Formula	Case	Method	Remark	log10 of the forward rate constant in s⁻¹ at 200 °C	log10 of the forward rate constant in s⁻¹ at 300 °C	log10 of the forward rate constant in s⁻¹ at 400 °C	log₁₀(k_−1/s⁻¹), reverse step, per site with θ = 1 for each reacting adsorbate, T = 300 °C
side-chain bond scission in cyclo[C(CH(CH2)2)CCHC(CH3)(O)CCH]* to form cyclo[C(CH(CH)(CH2))CCHC(CH3)(O)CCH]* and H* on Ru(10-15)	-	harmonic transition-state theory on RPBE//rev-vdW-DF2	-	8.9	9.6	10.1	5.5
MoO(a) → Mo(a) + O(a) step on a hexagonal MoSi2(10-11) slab terminated by Si	-	harmonic transition-state theory on RPBE//rev-vdW-DF2	the saddle has no imaginary mode on a rigid slab; the barrier may be far too high, as the path may not begin at the reactant's lowest pose	3.8	5.3	6.4	7.3
reaction Ti(HN(CH3)2)(N(CH3)2)(NH)* → Ti(N(CH3)2)(NH)* + HN(CH3)2* on N/Ti-terminated TiN(100)	-	harmonic transition-state theory on optB88-vdW//rev-vdW-DF2	the same calculation in rev-vdW-DF2 missed its lab check on barriers	5.6	6.8	7.6	8.1
the reaction Al(CH3CH(CH2)CH3)(acac)* → Al(CH3CH(CH2)CH3)* + acac* on Al/Ni-terminated NiAl(110)	acac: acetylacetonate	harmonic transition-state theory on r²SCAN+rVV10//rev-vdW-DF2	the same calculation in rev-vdW-DF2 missed its lab check on barriers; DFT didn't follow the whole path	0.7	2.7	4.2	10.1